Simulation summary

[MACE-MPA-0 (machine-learned potential)] PdZrAs [P63/mmc], Au_{Pd} center, 1 out of 12: substitutional energy = 1.04 eV